First-principles data

| Compound | Case | Method | Remark | Harmonic frequency [cm-1] |
|---|---|---|---|---|
| α-cristobalite SiO$_2$(101) with a single-silanol density of 4.9 nm⁻² | gain peak (mostly the antisymmetric deformation of CH3 bonded to O) in the infrared difference spectrum (after less before, reacting groups only, field normal to the surface, 20 cm-1 line width) of the step O-H* + SiMe3(OMe) → O-SiMe2(OMe)* + CH4, 1.6 nm² cell | r2SCAN+rVV10 | such values missed their lab check in r2SCAN+rVV10; the product may have lower forms | 1490 |